When the (111̄) surface plane of Mg₂PdF₈ (C2/m) (outermost layer F, subsurface F) is calculated with r2SCAN, the occupied surface-state level above the bulk VBM is 0.62 eV and the mean of the two principal surface stresses (tension positive) is 0.4 N/m.
We ran r²SCAN+rVV10 on BiCrS2 (P21/m) and found that its net magnetic moment μ is 0.00 μB/atom.
We ran r²SCAN with HSE06 band edges on a sodium-site vacancy in Na₂Ba₂UO₂S₄ (P1̄) (in the growth that favours it most) (remark: further charges may be stable) and found that its defect formation energy at mid-gap is 0.70 eV.
When chalcopyrite ZnSnN₂ is calculated with r²SCAN with HSE06 band edges, the p-type pinning level above the valence band edge is 0.91 eV and the n-type doping limit below the CBM is -1.12 eV.
We ran r²SCAN+rVV10 on HfVTe4 (P2/m) and found that its magnetic moment at the V site is 1.78 Bohr magnetons.
We ran r²SCAN with HSE06 band edges on silicon on the nitrogen site in beta-Li₃BN₂ (site 4e at 0.49 0.2 0.13) (remark: further charges may be stable) and found that its no. of unpaired electrons for defect charge +3 is 0.00, its no. of unpaired electrons for defect charge +1 is 0.00, its no. of unpaired electrons for defect charge 0 is 1 and its no. of unpaired electrons for defect charge -1 is 0.00.
Experiment gives NaCl (Fm-3m) a surface energy of 0.3 J/m² (single crystal). We ran r2SCAN on the (110) surface plane of B1 NaCl (outermost layer NaCl, subsurface NaCl) and found that its specific surface energy is 0.40 J m-2.
We ran HSE06 on a defect pair of calcium on the zirconium site and scandium on the zirconium site in m-ZrO₂ (remark: the host may rearrange around Ca_Zr–Sc_Zr(-1); the host may rearrange around Ca_Zr(0)) and found that its pairing energy for (Ca_Zr-Sc_Zr)⁻ formed from Ca_Zr⁰ + Sc_Zr⁻ (isolated defects minus complex) is 0.44 eV.
When Mo on Zr's site in ZrMo2O8 (C2/m) is calculated with HSE06, the transition level ε(2+/+) measured from the VBM is 2.43 eV, the transition level ε(2+/+) measured down from the CBM is 2.00 eV, the transition level ε(+/0) measured from the VBM is 2.92 eV, the transition level ε(+/0) measured down from the CBM is 1.51 eV, the transition level ε(0/-) measured from the VBM is 3.35 eV and the transition level ε(0/-) measured down from the CBM is 1.08 eV.
When a defect pair of titanium on the hafnium site and yttrium on the hafnium site in ferroelectric orthorhombic HfO₂ is calculated with HSE06, the transition level ε(0/-) measured from the VBM is 0.72 eV, the transition level ε(0/-) measured down from the CBM is 5.36 eV, the transition level ε(-/2-) measured from the VBM is 3.97 eV, the transition level ε(-/2-) measured down from the CBM is 2.11 eV, the transition level ε(2-/3-) measured from the VBM is 5.42 eV and the transition level ε(2-/3-) measured down from the CBM is 0.66 eV.
When an arsenic-site vacancy in chalcopyrite CdSiAs₂ (I4̄2d) is calculated with r²SCAN with HSE06 band edges, the transition level ε(+/0) measured from the VBM is 0.24 eV, the transition level ε(+/0) measured down from the CBM is 1.19 eV, the transition level ε(0/-) measured from the VBM is 0.48 eV and the transition level ε(0/-) measured down from the CBM is 0.94 eV.
When aluminum on the silicon site in SrTiSiO₅ (C2/c) is calculated with r²SCAN with HSE06 band edges, the transition level ε(3+/0) measured from the VBM is 0.91 eV, the transition level ε(3+/0) measured down from the CBM is 3.61 eV, the transition level ε(0/-) measured from the VBM is 1.07 eV and the transition level ε(0/-) measured down from the CBM is 3.45 eV.